DFT results

La8GaBi5 [I-4]; r2SCAN+rVV10; m(Ga) -0.07 μ_B
MnPd10 [C2/m]; r2SCAN; m(Mn) 4.18 μ_B
K3Pu3SbS8 [R-3m]; r2SCAN+rVV10; m(Pu) 4.51 μ_B
RbNaNpCl5 [C2/c]; r2SCAN+U; m(Np) 3.70 μ_B